Task: estimate the TASK result for a near-interface P vacancy, Al2O3 on In-terminated (001) InP (7.9 Å into the InP from interface 2, the lower cation-terminated (001) face of InP against Al2O3, at a site bonded to 4 In) (remark: one site in one model; shallow levels aren't counted).
Answer: stable defect charge at E_F − E_V = 0, with E_V that of InP 1 e and q(E_F = E_CBM), InP -1 e